| crystal | system | method | remark | result |
|---|---|---|---|---|
| a-InGaZnO4 (6.9 OH/nm²) | surface Zn atom (bonded to 3 O, and to Cl of the adsorbate; 3.3 Å below the adsorbate-free surface's top heavy atom) beside reacted GaCl3 (split into Cl2Ga (on O) and Cl (on Zn)), adsorbed at an areal density of 0.86/nm² | r2SCAN ΔSCF on r2SCAN+rVV10 geometries | its lab check passed, but had no case like this; one small patch, and a learned potential made the glass; the surface is metastable, as it has a lower form; other products may be lower | Zn 2p3/2 binding energy shift relative to the substrate peak 0.26 eV; initial-state component of the Zn 2p3/2 binding energy shift with respect to the substrate line 0.22 eV; final-state relaxation term in BE(Zn 2p3/2) − BE(substrate Zn 2p3/2) 0.04 eV |
| hydroxylated (0001) surface of wurtzite ZnO with 5.6 bridging OH groups per nm² | surface Zn atom (bonded to 4 O; 1.3 Å below the adsorbate-free surface's top heavy atom; one of 4 alike) beside reacted InMe3 (split into C2H6In (on O) and CH3 (on Zn)), adsorbed at an areal density of 0.92/nm² | PBEsol ΔSCF on r2SCAN+rVV10 geometries | its lab check passed, but had no case like this; the slab has an unscreened polarization field; the slab's own field lowers the top's lines by roughly 0.2 eV against the substrate's; other products may be lower | Zn 2p3/2 binding energy shift relative to the substrate peak 0.40 eV |